At the DFT-r2SCAN level, an O atom (bonded to 2 Ga and 1 Zn; 3.32 Å from the defect) at interstitial H (charge +1; as a hydroxyl; nearest metals Ga at 2.5 Å, In at 2.7 Å, In at 2.7 Å, In at 2.8 Å and Zn at 3.1 Å) in InGaZnO<sub>4</sub> (amorphous, low density, 5.53 g/cm³) (remark: not checked against measurements; a learned potential made the glass; without the cell's charged background, about 0.2 eV higher per unit of positive charge; with the core hole its sign may differ) shows an initial-state O 1s binding-energy shift (relative to its element's mean in the defect-free film) of -0.24 eV and an initial-state O 1s binding-energy shift (relative to the same atom without the defect) of 0.25 eV.